Computed values

third transition state, F⁻(aq) cleavage of Si-Ge in Si(GeH₃)(OH)₂-GeH₃ (cluster model of SiGe), 6 further explicit waters, etchant at 1 mol/L, associative path; at this point: H transfer / ωB97M-V/SMD//B3LYP-D4 / central Si atomic charge (IAO) 1.59 e / IAO atomic charge on the departing Ge atom -0.15 e
O dangling bond (backed by one Al) with added H near the interface of amorphous Al2O3 on monolayer MoS2, 0.3 Å into the amorphous Al2O3 from interface 2 / r²SCAN+rVV10 (remark: one site in one model; includes a wider rearrangement of the stack; a lower structure may be missing; a form with H as a separate proton is probably lower; not checked against measurements) / H binding energy vs. the free atom, positive when bound, EF at the 1L-MoS₂ VBM 3.47 eV
CH₃CH₂OH* dissociation to CH₂CH₂OH* + H* at the (111) surface of platinum / harmonic transition-state theory on rev-vdW-DF2 (remark: this method missed its lab check on barriers) / decadic logarithm of the forward rate coefficient in s⁻¹ at 200 °C 5.0 / decadic logarithm of the forward rate coefficient in s⁻¹ at 300 °C 6.2 / decadic logarithm of the forward rate coefficient in s⁻¹ at 400 °C 7.0 / 300 °C reverse rate constant per site at unit coverages, log10(k/s⁻¹) 5.4 / log₁₀ of the surface reaction probability per collision from the gas phase at 300 °C -4.5
α-cristobalite SiO2(101) with 4.9 single silanols per nm², band of the O-H stretch of OH bonded to Si (one mode per cell) at the reacting site before the step O-SiMe3* + AlMe2(OiPr) → O-AlMe(OiPr)* + SiMe4 (earlier: SiMe3(NMe2) binds at O-H and loses NMe2 as HNMe2), 1.6 nm² cell / r²SCAN+rVV10 (remark: such values missed their lab check in r2SCAN+rVV10) / harmonic wavenumber 3783 cm-1 / anharmonic frequency (Morse estimate) 3595 cm-1 / harmonic frequency of the deuterated isotopologue (D replacing H) 2755 cm-1
H interstitial near the amorphous HfO₂/monolayer WS₂ interface, 5.6 Å into the amorphous HfO2 from interface 2, bonded to 1 O at charge +1, bonded to 3 Hf at charge -1 / TASK (remark: one site in one model; one charge is only metastable; the H stays a proton, with its electrons on the stack's own atoms; its depth differs with its charge; the same calculation in HSE06 missed its lab check) / (+1/0) charge transition level above the VBM of monolayer WS₂ 4.70 eV
bare, unpassivated (101̄0) GaN, C atom (bonded to H, N and C; one of 2 alike) of intact adsorbed pyridine, coverage 1.01 per nm² / HSE06 ΔSCF on r²SCAN+rVV10 geometries (remark: its lab check passed, but had no case like this; less sure, as electrons probably drifted into a level that the hole pulls down) / C 1s core-level binding energy (CLBE, from the surface's pre-adsorption vacuum level, aligned to one measured peak) 291.50 eV
amorphous phase of In-Ga-Zn-O with 2:1:3 cation stoichiometry, In atom (neighbours O at 2.07, 2.12, 2.12 and 2.19 Å; H at 1.77 Å; nearest metal Zn at 2.86 Å; 1.77 Å from the defect) at interstitial H (charge -1; as H on metal; nearest metals In at 1.8 Å, Zn at 2.4 Å, Zn at 2.5 Å, In at 2.8 Å and Zn at 3.0 Å) / r²SCAN (remark: such values missed their lab check, which had only other elements; a learned potential made the glass; usually not the lowest form at this charge) / ¹¹⁵In quadrupolar coupling constant C_Q -369 MHz / EFG asymmetry parameter η 0.68
amorphous phase of In-Ga-Zn-O with 2:3:1 cation stoichiometry, In atom (with a share of the trapped electrons; neighbours O at 2.16, 2.19 and 2.28 Å; nearest metal In at 2.95 Å; 2.47 Å from the defect) at interstitial H (charge -1; as a hydroxyl; nearest metals Zn at 2.4 Å, In at 2.5 Å, In at 2.5 Å, Ga at 2.7 Å and Ga at 2.7 Å) / r²SCAN (remark: a learned potential made the glass; metals trap two of the electrons, and in HSE06 such forms are almost never as stable as charge +1) / increase in s-electron count within the atomic sphere relative to the same atom without the defect 0.26
uncovered (101̄0) surface of hexagonal wurtzite-type ZnO, ordered monolayer of the carboxylic acid C11H5F17O2 (R-COOH → RCOO* + H*, R = 1H,1H,2H,2H-perfluorodecyl, H* on a surface anion), 1.99 molecules per nm², 1 per cell / rev-vdW-DF2 (remark: not checked against measurements) / energy of reaction per attached molecule starting from the unfunctionalised substrate and the gas (negative if downhill) -2.98 eV / area-normalized reaction energy with respect to the uncoated substrate and the vapor (negative values favorable) -5.9 eV/nm²
HfZrO4 (space group Pc), C on O's site next to F on O's site, polar orthorhombic phase, Hf and Zr in alternate (001) planes, charge -2, spin 1/2, on the O site with 1 Hf and 2 Zr at a mean 2.11 Å and the O site with 2 Hf and 2 Zr at a mean 2.19 Å, about C1 symmetry, nucleus: C with 2 Zr at 2.09 to 2.15 Å and 2 Hf at 2.12 to 2.14 Å, part of the defect, 4.67 Å from the atom with the most spin / HSE / ¹³C isotropic hyperfine parameter a_iso -0.07 MHz / b(¹³C) (where A∥ = a + 2b) 0.14 MHz / Voronoi atomic spin population ρ 0.000 electrons
the reaction Ni(tmeda)Cl* → NiCl* + tmeda* on Al-terminated NiAl(100), tmeda: tetramethylethylenediamine / harmonic transition-state theory on optB88-vdW//rev-vdW-DF2 (remark: the same calculation in rev-vdW-DF2 missed its lab check on barriers; no saddle was found on the path) / decadic logarithm of the forward rate coefficient in s⁻¹ at 200 °C 8.9 / decadic logarithm of the forward rate coefficient in s⁻¹ at 300 °C 9.9 / decadic logarithm of the forward rate coefficient in s⁻¹ at 400 °C 10.6 / 300 °C reverse rate constant per site at unit coverages, log10(k/s⁻¹) 11.2
a-In-Zn-O (cation ratio In:Zn = 1:3), O atom (bonded to 3 In and 1 Zn; 3.66 Å from the defect) at an O vacancy (charge +2; the missing O was bonded to 3 In and 1 Zn; nearest metals In at 2.0 Å, Zn at 2.3 Å, In at 2.4 Å, In at 2.7 Å and In at 3.5 Å) / r²SCAN (remark: such values missed their lab check; a learned potential made the glass; includes a lasting rearrangement of the glass) / ¹⁷O NMR quadrupolar coupling parameter C_Q -1.95 MHz / EFG asymmetry parameter η 0.23
Ti(OH)₃–OTi(OH)₃ + H2O (aqueous Ti–O cleavage, TiO₂ cluster model), 2 further explicit waters, in pure water, hydrolysis / ωB97M-V/SMD//B3LYP-D4 (remark: this method missed its lab check; the change with temperature is unreliable; the metal has fewer neighbors than in many solids, so may react far more easily than its film; the metal may hold too few waters; ωB97M-V's barriers on metals are below measured ones; forms with a further bridge, which can be much lower, were left out) / Gibbs free energy barrier at 80 °C (largest rise from the reactants or any preceding minimum) 51.3 kJ/mol / log10(k_Eyring/s⁻¹) per bond at 80 °C in pure water 5.3 / Gibbs free energy barrier at 160 °C (largest rise from the reactants or any preceding minimum) 66.4 kJ/mol / log10(k_Eyring/s⁻¹) per bond at 160 °C in pure water 5.0
the aqueous cleavage of the Zr-O bond of Zr(OSiH3)2(OH)-OSiH3 (a cluster model of a silicate of Zr) by OH⁻, 3 further explicit waters, etchant at 1 mol/L, hydrolysis / ωB97M-V/SMD//B3LYP-D4 (remark: this method missed its lab check; the vibrations don't confirm a saddle; includes the metal's uptake of water; the metal may hold too few waters; forms with a further bridge, which can be much lower, were left out) / ΔE_elec(TS, Zr–O cleavage) vs. separated reactants -106.1 kJ/mol
AlEt3 adsorbed on bare In0.5Ga0.5As(110), coverage 0.69 per nm², intact / RPBE-D3//r²SCAN+rVV10 (remark: the same calculation in r2SCAN+rVV10 missed its lab check; the alloy is an ordered stand-in; counts from the monomer, though the vapour can be largely dimers) / E_ads (negative for stable adsorption) -1.24 eV
bare SnO₂ rutile (110), etch step CCl4(g) → CCl3 (near the surface, with no covalent bond to it) + Cl (on 1 Sn), where the CCl3 is held as a cation (CCl4 breaking its C-Cl bond), 1.29 nm² cell / r²SCAN+rVV10 (remark: sensitive to the slab's thickness; the product is barely a minimum) / calculated band gap of the thin slab with adsorbed products, including surface states 0.88 eV
monoclinic HfO₂ (space group P2₁/c), Zr_Hf-Ta_Hf pair, charge -1, spin 1, about C1 symmetry, nucleus: O with 3 Hf at 2.12 to 2.24 Å and 1 Ta at 2.20 Å, 2.2 Å from the atom with the most spin / r²SCAN on HSE06 geometries / ¹⁷O quadrupole coupling constant -1.08 MHz / Voronoi atomic spin population ρ 0.069 electrons
cubic Y₂O₃ (space group Ia3̄), point defect Hfᵢ, in the lowest form on its migration path / HSE (remark: not checked against measurements) / lowest eigenvalue of the elastic dipole tensor in charge state +2, with the Fermi level at the VBM (positive for lattice expansion) 10.6 eV / second-largest principal value of the elastic dipole tensor Pij at q = +2 with the Fermi level at the valence band edge (positive sign for expansion) 10.6 eV / largest eigenvalue of the defect force-dipole tensor at charge +2, with the Fermi level at the valence band edge (positive when the defect expands the lattice) 18.1 eV
hydroxyl-covered monoclinic ZrO₂(001) with 7.5 bridged OH groups per nm², band of the antisymmetric deformation of CH3 bonded to Si (6 modes per cell) at the reacting site after the step O-H* + SiMe3(NMe2) → O-SiMe3* + HNMe2, 1.1 nm² cell / GGA-PBEsol (remark: not checked against measurements; the product may have lower forms) / per-cell infrared absorption intensity for light polarized normal to the surface 8.3 km/mol
initially bare InP(110), after adsorbing 10.9 Br per nm², 1.47 nm² cell / r²SCAN+rVV10 (remark: a rebuilt layer, which a real surface needn't reach; from a provisional projection) / average ICOHP per intact In–P backbond prior to modification, for raised surface In coordinated to 2 added Br -5.07 eV / avg. intact In-P back-bond ICOHP (after modification, lifted surface In bonded to 2 added Br) -4.01 eV
H-covered Si(111) surface, apart from the reacting sites, reaction F* + H* → HF(g) (recombinative desorption) at two neighbouring top atoms (Si-F and Si-H), 1.15 nm² cell / rev-vdW-DF2//r²SCAN+rVV10 (remark: not checked against measurements) / E_rxn to fully separated products 3.27 eV
HfN (space group Fm3̄m), freestanding 2.25-nm-thick (100)-oriented thin film, 10 atomic layers, 300 K, current along [001] / PBEsol on rescaled r²SCAN geometries (remark: not checked against measurements) / ballistic conductance per unit width 27.7 G₀/nm / area-normalized ballistic conductance 0.958 ×10¹⁵ S/m² / ballistic G/A as a fraction of the bulk value 0.889 / σ/σ_bulk (same constant τ) 0.795
a Si dangling bond (backed by three C) with B in place of the Si near the interface of nitrided SiO2 on the polar faces of 4H-SiC, 0.7 Å into the 4H-SiC from interface 1, the Si face, (0001), of 4H-SiC against nitrided SiO2 / HISS (remark: one site in one model; one charge is only metastable; the same calculation in HSE06 missed its lab check) / E(0/-1) − EV in terms of the 4H-SiC valence band edge 3.71 eV / E(-1/-2) − EV in terms of the 4H-SiC valence band edge 4.35 eV
amorphous phase of In-Ga-Zn-O with 10:1:1 cation stoichiometry, In atom (with a share of the trapped electrons; neighbours O at 2.06, 2.16, 2.18 and 2.43 Å; nearest metal In at 2.85 Å; 2.09 Å from the defect) at an O vacancy holding one H (charge -1; as H on metal; the missing O was bonded to 3 In and 1 Zn; nearest metals In at 2.1 Å, In at 2.1 Å, Zn at 2.2 Å, In at 2.6 Å and Zn at 3.7 Å) / r²SCAN ΔSCF (remark: not checked against measurements; a learned potential made the glass; it may ionize in a larger cell; metals trap two of the electrons, and in HSE06 such forms are almost never as stable as charge +1; without the cell's charged background, about 0.2 eV higher per unit of positive charge) / In 3d BE shift vs. mean In BE of the defect-free film -0.32 eV
the gas-phase dissociative electron attachment e⁻ + MoCl4(thf)2 → MoCl3(thf)2⁻ + Cl, thf: tetrahydrofuran / r²SCAN-D4//ωB97X-D3(BJ) (remark: not checked against measurements) / thermodynamic threshold energy at 0 K 1.84 eV
bare β-Ga2O3(010), ordered monolayer of the amine C12H27N (R-NH2 → RNH2*, R = dodecyl), 4.37 molecules per nm², 3 per cell / optB88-vdW on rev-vdW-DF2 geometries (remark: this kind of calculation missed its lab check; such changes were mostly too negative; includes a rearrangement of the surface) / work function shift ΔΦ on coating (vacuum-level step, excluding band bending) -2.54 eV
amorphous In-Ga-Zn oxide (In:Ga:Zn = 1:3:2), O atom (neighbours Zn at 1.89 Å (which has 3 O), Zn at 1.96 Å (4 O), Zn at 2.00 Å (4 O), Zn at 2.10 Å (4 O); 2.46 Å from the defect) at an O vacancy (charge +2; the missing O was bonded to 1 In, 1 Ga and 2 Zn; nearest metals Ga at 1.9 Å, Zn at 2.3 Å, Zn at 2.3 Å, In at 2.8 Å and Zn at 3.4 Å) / HSE06 ΔSCF on r²SCAN geometries (remark: not checked against measurements; a learned potential made the glass; without the cell's charged background, about 0.2 eV higher per unit of positive charge) / O 1s BE shift vs. mean O BE of the defect-free film -0.01 eV
SiHCl₃* → SiCl₃* + H* on Si-terminated tetragonal WSi₂(112) with 14.5 preadsorbed Si atoms/nm², 1.24 nm² cell / harmonic transition-state theory on optB88-vdW//rev-vdW-DF2 (remark: the same calculation in rev-vdW-DF2 missed its lab check on clean surfaces' barriers; the surface itself rearranges; the search may have missed a lower arrangement of the layer) / 300 °C reverse rate constant per site at unit coverages, log10(k/s⁻¹) -8.1
product complex of the gas-phase abstraction Sc(acac)3 + OH → Sc(CH3C(O)CHC(CH2)O)(acac)2 + H2O, doublet; acac: acetylacetonate / ωB97X-D3(BJ) / d(C–H) for the bond broken by the reaction 2.86 Å / Mayer bond order of the reaction's scissile C–H bond 0.00 / r(O–H) for the bond made in the reaction 0.98 Å / Mayer bond order of the new O–H bond made by the reaction 0.97
diamond-cubic Ge (space group Fd3̄m), point defect Ir_Ge, charge -1, no free-carrier scattering, 1e20 defects/cm³ / r²SCAN + T-matrix and Boltzmann transport (remark: this method missed its lab check on dopants that give free carriers; rough, as its electronic state depends on the k-points) / reduction in lattice thermal conductivity at 300 K 67 % / 300 K thermal resistivity rise due to defects 33 m K/kW
gaseous AsH(iPr), name: hydrido(isopropyl)arsenic / binary-encounter-Bethe (BEB) theory on G0W0 levels//ωB97X-D3(BJ) (remark: not checked against measurements) / total electron impact ionisation cross-section at 70 eV 13.6 Å² / total electron impact ionisation cross-section at 100 eV 12.9 Å² / total electron impact ionisation cross-section at 200 eV 9.82 Å² / total electron impact ionisation cross-section at 500 eV 5.58 Å² / total electron impact ionisation cross-section at 1000 eV 3.34 Å²
a-In-Zn-O (cation ratio In:Zn = 1:2), O atom (bonded to 3 In and 1 Zn; to 4 In without the defect; 3.26 Å from the defect) at interstitial H (charge -1; as H on metal; nearest metals Zn at 1.6 Å, Zn at 1.9 Å, In at 2.2 Å, Zn at 3.0 Å and In at 3.4 Å) / r²SCAN (remark: not checked against measurements; a learned potential made the glass; usually not the lowest form at this charge; without the cell's charged background, about 0.2 eV higher per unit of positive charge; with the core hole its sign may differ) / initial-state ΔBE(O 1s) vs. the O mean in the defect-free film 0.12 eV / defect-induced initial-state shift in the O 1s binding energy of the same atom 0.08 eV